We ran r2SCAN ΔSCF on r2SCAN+rVV10 geometries on a C atom (in C2H5Zn; bonded to 2 H, C and Zn) of the adsorbed product of the step O-H* + ZnEt2 → O-ZnEt* + C2H6 on amorphous HfO2 with 6.7 OH per nm² (coverage 0.84 per nm²) (remark: its lab check passed, but had no case like this; one small patch, and a learned potential made the glass; the product may have lower forms) and found that its core-level C 1s binding energy (from the vacuum level of the adsorbate-free surface, calibrated to one measured line) is 288.36 eV. When a C atom (bonded to H, 2 C and Co, and to Ru of the surface; one of 4 alike) of intact adsorbed CoCp2 on clean Ru(0001) (surface coverage 0.99 nm⁻²) is calculated with PBEsol ΔSCF on r2SCAN+rVV10 geometries (remark: its lab check passed, but had no case like this; may be in another magnetic state), the core-level C 1s binding energy (from the Fermi level, calibrated to one measured line) is 284.82 eV.